Simulation summary

* gaseous CuCp2⁺, singlet, rearranged, cation of: bis(cyclopentadienyl)copper: ωB97X-D3(BJ) zero-point energy EZP 4.649 eV